Simulation summary

Al<sub>2</sub>SeS, two-dimensional crystal, under an in-plane biaxial strain of -1.5% by MACE-MPA-0 (machine-learned potential) → strain energy E<sub>s</sub> 4.686 meV/atom, mean normal membrane stress (tension positive) -1.804 N/m
Sr₂HfRuO₆ [I4/m, No. 87], biaxial ε_∥ = +1%, (100) plane by MACE-MPA-0 (machine-learned potential) → strain energy E<sub>s</sub> 2.148 meV/atom, average in-plane normal stress (+ tensile, − compressive) 2.575 GPa
ZrTiO<sub>4</sub> [I-4m2], +3% equibiaxial strain in (001) by PET-OMat-S (machine-learned potential) → strain energy E<sub>s</sub> 18.80 meV/atom, average in-plane normal stress (+ tensile, − compressive) 7.571 GPa
Hf<sub>2</sub>ZrTaO<sub>8</sub> [Amm2], uniaxial strain ε = -1.5% along [010] by PET-OMat-S (machine-learned potential) → strain energy E<sub>s</sub> 1.704 meV/atom, longitudinal stress in uniaxial tension (+) or compression (−) -3.296 GPa